Simulation summary

trigonal HgCd$_3$Se$_3$Te (P3m1, #156) was studied in PET-OMAD-S (machine-learned potential), where its mean atomic volume equals 29.7 Å³ per atom.

Within PET-MAD-S 1.6 (machine-learned potential), hexagonal PbC (P6$_3$/mmc, #194) is found to have a mean atomic volume of 16.9 Å³ per atom.

Within LAK, trigonal Ge$_5$Sn (P3m1, #156) is found to have a mean atomic volume of 26.4 Å³ per atom.

rhombohedral ZnMgO$_2$ (R$\bar{3}$m, #166) was studied in PET-MAD-S 1.6 (machine-learned potential), where its mean atomic volume equals 9.5 Å³ per atom.

Within GGA-PBE, Fe4CdB4Pb (Cmmm) (at 4 GPa) is found to have a mean atomic volume of 10.8 Å³ per atom.

Within GGA-PBE, triclinic In$_4$Fe$_2$SmEr$_2$ (P$\bar{1}$, #2) is found to have a mean atomic volume of 22.3 Å³ per atom.

monoclinic BiSb$_3$SeTe$_5$ (Cm, #8) (ε$_{biax}$ = +2.4% in the (010) plane) was studied in SevenNet-0+D3(BJ) (machine-learned potential), where its mean atomic volume equals 31.8 Å³ per atom.

monoclinic NiCoGeSi (P2$_1$/m, #11) (ε$_{biax}$ = +2% in the (010) plane) was studied in GGA-PBEsol, where its mean atomic volume equals 12.3 Å³ per atom.

Within PET-OMat-S (machine-learned potential), hexagonal Fe$_2$BaS$_4$ (P6$_3$22, #182) (uniaxial strain ∥ [11$\bar{2}$0]: -2%) is found to have a mean atomic volume of 24.3 Å³ per atom.

Within PBE+D3(BJ), SiAsCl (Ima2) (at 1 GPa) is found to have a mean atomic volume of 24.9 Å³ per atom.

hexagonal ReZrS$_2$Te$_2$ (P$\bar{6}$m2, #187) was studied in PBE+D3(BJ), where its mean atomic volume equals 22.3 Å³ per atom.

Within GFN1-xTB (tight binding), HfTi4N5 (Immm) is found to have a mean atomic volume of 9.3 Å³ per atom.